Calculated properties

We ran PBEsol on an iron substitutional on silicon (Fe_Si) in orthorhombic HgCu2SiS2Se2 (Fmm2, No. 42) (1 in 4) and found that its ΔE_sub is 1.14 eV. We ran r2SCAN+D4 on MgCd2Zn3Te6 (Pm) and found that its calculated widest band gap in the vicinity of the Fermi level is 1.520 eV and its calculated gap between the highest occupied and lowest unoccupied levels is 1.520 eV. We ran r²SCAN on the (001) surface of Zn2NI (Pnma) (11.8 Å film) and found that its electron affinity is 4.04 eV. We ran r²SCAN on Ge substituting for Re in ReSTe (F-43m) (1 in 16) and found that its lattice parameter along the a axis is 10.20 Å, its ⟨d⟩ from the doped site to its 3 NNs is 2.494 Å and its lattice volume change on a per-atom basis is 1.910 %. When monoclinic K2H2VOF5 (C2/c, No. 15) is calculated with HSE12s, the calculated gap between the highest occupied and lowest unoccupied levels is 4.797 eV and the largest local spin magnetic moment μ_spin is 1.647 μB. When a (110)-oriented chalcopyrite-ordered GaAs0.5Sb0.5 surface (6.3 Å film) is calculated with TASK, the electron affinity is 4.27 eV. When a two-dimensional (2D) nanosheet of ordered Hf0.5Zr0.25Ti0.25Te2 is calculated with HSE06, the electronic density of states near the Fermi level (within about 0.4 eV) is 0.215 states/eV per atom. We ran BEEF-vdW on a chromium substitutional on titanium (Cr_Ti) (site 2 of 2) in triclinic MoWTi2C3 (P1, No. 1) (1 in 8) and found that its electronic density of states near the Fermi level (within about 0.4 eV) is 0.395 states/eV per atom. We ran PBEsol+D3(BJ)-ATM on the (001) surface of Ba2P (Fd-3m) (9.8 Å film) and found that its surface formation energy is 0.46 J/m^2. When a neutral vacancy on the silver sublattice (V_Ag) in tetragonal AgPd2Mg (P4/mmm, No. 123) (32-atom cell, from the pure elements) is calculated with rev-vdW-DF2 (remark: doubtful: it includes the strain energy of another functional's geometry), the defect formation enthalpy ΔHf is 1.56 eV. When a (110)-oriented cubic potassium fluorogermanate surface (11.6 Å film) is calculated with HSE06, the electron affinity is 1.67 eV. We ran PBEsol on tetragonal ZnPt2Fe (P4/mmm, No. 123) and found that its electronic density of states near the Fermi level (within about 0.2 eV) is 0.472 states/eV per atom, its average band velocity magnitude at EF is 5.568 10⁵ m/s, its spin polarization near EF is -35.80 %, its Hill shear modulus is 89.11 GPa, its VRH-averaged elastic modulus E is 235.0 GPa and its elastic modulus C11 is 375.1 GPa.